First-principles data

- Ta2CrRu5B2 (P4/mbm): r2SCAN N(EF) 0.35 per eV per atom
- MgTi2Pd4Zn (R-3m): r2SCAN N(EF) 0.70 per eV per atom
- HfZrIrPd (F-43m): r2SCAN N(EF) 0.76 per eV per atom
- LaGaSn2 (P4/mmm): r2SCAN N(EF) 0.36 per eV per atom
- Mg5Ag5Ga2 (C2/m): r2SCAN N(EF) 0.27 per eV per atom
- PtAu6Zn10 (P-31m): r2SCAN N(EF) 0.24 per eV per atom
- Ni2GaP (P2_1/c): r2SCAN N(EF) 0.32 per eV per atom
- HfNi5B2 (Immm): r2SCAN N(EF) 0.39 per eV per atom
- Mn2NbGa (Fm-3m): r2SCAN N(EF) 0.59 per eV per atom
- BaSr3Pt8 (R3m): r2SCAN N(EF) 0.58 per eV per atom
- Sr2CaMnO6 (Pm): r2SCAN+U N(EF) 0.43 per eV per atom
- Ca8Mg2Sn (Immm): r2SCAN N(EF) 0.66 per eV per atom
- Ba2Mg4In3Sn (P-4m2): r2SCAN N(EF) 0.53 per eV per atom
- YMg11Au (C2/m): r2SCAN N(EF) 0.36 per eV per atom
- MgZrNi (Cmcm): r2SCAN N(EF) 0.48 per eV per atom
- Fe2RhPd3 (Cmmm): r2SCAN N(EF) 0.51 per eV per atom
- Ca2CuAu3Al4 (P-4m2): r2SCAN N(EF) 0.40 per eV per atom
- La2GaSi3 (Pmm2): r2SCAN N(EF) 0.55 per eV per atom
- HfMnIr2 (Pmmm): r2SCAN N(EF) 0.27 per eV per atom
- Ti4GaC2 (Cmcm): r2SCAN N(EF) 0.50 per eV per atom
- Cs3Sb2 (C2/c): r2SCAN+rVV10 N(EF) 0.62 per eV per atom
- La2Zn4Ga3Si (P-4m2): r2SCAN N(EF) 0.30 per eV per atom
- Sc3Ni11Si4 (P6_3/mmc): r2SCAN N(EF) 0.74 per eV per atom
- YPt6Cu6 (Immm): r2SCAN N(EF) 0.32 per eV per atom
- HoPt3 (Pm-3m): r2SCAN N(EF) 0.72 per eV per atom
- EuFe4Al8 (I4/mmm): r2SCAN N(EF) 0.57 per eV per atom
- LaAg3Si2 (C2/m): r2SCAN N(EF) 0.26 per eV per atom
- Sc3Pt4Al (P4/mmm): r2SCAN N(EF) 0.45 per eV per atom
- NaPt3B (P6/mmm): r2SCAN N(EF) 0.27 per eV per atom
- Cs2In3 (I4/mmm): r2SCAN N(EF) 0.031 per eV per atom
- Ca5Rh2Sn (I4/mcm): r2SCAN N(EF) 0.34 per eV per atom
- UPu2N4 (Pbam): r2SCAN N(EF) 0.78 per eV per atom